Ba2PtCu (R3m) by LDA (remark: doubtful) → mean Fermi speed 3.101 10⁵ m/s